formula	case	theory	remark	result
a-SiO2 surface, OH coverage 4.1 nm⁻²	etch step (*O)3SiF + H(g) → (*O)2SiF• + *OH (H• breaking the Si-O back bond, from the O side), one Si at the site coordinated before the step to F at 1.58 Å and O at 1.60, 1.61 and 1.63 Å, 1.45 nm² simulation cell	rev-vdW-DF2//r2SCAN+rVV10	r2SCAN+rVV10 missed its lab check on barriers; one patch of a glass that a learned potential made; one site of one small amorphous model; semilocal DFT tends to lower or remove radicals' barriers; the reference surface relaxed to a lower form; the surface is metastable, as it has a lower form	E(TS) − E(adsorbed state) 1.15 eV; energy of the transition state relative to the isolated reactants 1.06 eV; Ea,rev 1.56 eV; largest cumulative energy rise between any state and a later one on the reaction pathway 1.15 eV
Si(100)-(2×1), with one NH2 and one H on each dimer, and every NH2 on the same side of the row	reaction NH2* + aniline → NHPh* + NH3 (surface group's replacement), 1.18 nm² cell	HSE06-D3(BJ)//r2SCAN+rVV10	not checked against measurements	E_act (adsorbed reactants → TS) 1.45 eV; ΔE‡ relative to separated reactants 0.76 eV; activation barrier for the reverse reaction, starting from the adsorbed products 1.40 eV; maximum rise in energy from any state to a later one on the full reaction and desorption profile 1.45 eV
clean Si(001)-(2×1) under +3.0% biaxial strain	reaction Ge (adatom) + Si (top layer) → Ge (top layer) + Si (adatom) (an adatom's exchange into the top layer), 2.51 nm² supercell	RPBE//r2SCAN+rVV10	not checked against measurements; a bare dimer is flat rather than buckled in some state; on this stretched face a flat dimer may be lower	energy barrier measured from the start of the path 1.39 eV; max(Ej − Ei) over all states i and later states j of the reaction path 1.52 eV
bare α-Al2O3(0001)	ligand transfer O* + MoF6 → O-MoF5* + F*, which hands F to a top Al atom (originally bonded to 3 O), 1.37 nm² cell	ωB97M-V//r2SCAN+rVV10	not checked against measurements	E(TS) − E(adsorbed state) 0.02 eV; energy of the transition state relative to the isolated reactants -2.27 eV; largest cumulative energy rise between any state and a later one on the reaction pathway 0.02 eV
NH2/NH-terminated amorphous Si3N4 (4.3 NH2/nm², 4.3 NH/nm²)	reaction NH2* + Hhfac → hfac* + NH3 (Hhfac = hexafluoroacetylacetone (enol)), surface cell area 1.16 nm²	rev-vdW-DF2//r2SCAN+rVV10	r2SCAN+rVV10 missed its lab check on barriers; a lower path may exist; its edge-sharing tetrahedra may be unusually reactive; one patch of a glass that a learned potential made; the slab has a lower form	surface reaction barrier starting from the adsorbed state 0.73 eV; apparent barrier (transition state vs. separated reactants) 0.01 eV
TiN(100) (clean surface)	reaction OctSH → C8H17S* + H* (by S-H scission, on the surface's metal atoms; OctSH = 1-octanethiol), surface cell area 1.78 nm²	r2SCAN+rVV10	this method missed its lab check on barriers; a structure isn't fully relaxed; crowded by its periodic images	surface reaction barrier starting from the adsorbed state 0.63 eV; apparent barrier (transition state vs. separated reactants) -0.88 eV
bare Cu(111) slab	reaction CH3S* + H2O → MeSH + OH* at a full inhibitor layer of methanethiol (bound by MeSH → CH3S* + ½ H2; 6.1 per nm²), surface cell area 1.48 nm²	RPBE//r2SCAN+rVV10	r2SCAN+rVV10 missed its lab check on layers' densities and losses; a higher saddle may lie on the way; a lower path may exist	surface reaction barrier starting from the adsorbed state 1.37 eV; apparent barrier (transition state vs. separated reactants) 1.42 eV
hydroxylated HfO2 (monoclinic) (-111), 2.3 terminal + 2.3 bridging OH/nm^2	reaction O-H* + AlEt3 → O-AlEt2* + C2H6 (first ligand exchange), 1.31 nm² supercell	r2SCAN+rVV10	this method missed its lab check on barriers; other bonds change too	barrier height referenced to the adsorbed state 0.46 eV; apparent activation energy (TS relative to the separated reactants) -1.68 eV; Ea,rev (from adsorbed products) 0.92 eV
amorphous Ta2O5 surface bearing 4.7 OH groups per nm²	reaction C4H9S* → C4H8 + S* + H* at a full inhibitor layer of butanethiol (bound by BuSH + OH* → C4H9S* + H2O; 3.1 per nm²), surface cell area 1.27 nm²	r2SCAN+rVV10	this method missed its lab check on layers' densities and losses; one patch of a glass that a learned potential made; the slab has a lower form	activation energy (E_act) 1.94 eV; reaction energy with products adsorbed 1.45 eV; ΔE_rxn (separated products) 1.96 eV; E_des of the gaseous product 0.51 eV
bare W(110) slab	reaction thiophene → C4H4S* (with its ring open), surface cell area 1.13 nm²	rev-vdW-DF2//r2SCAN+rVV10	r2SCAN+rVV10 missed its lab check on barriers; the saddle may be that of another motion	surface reaction barrier starting from the adsorbed state 0.08 eV; apparent barrier (transition state vs. separated reactants) -2.65 eV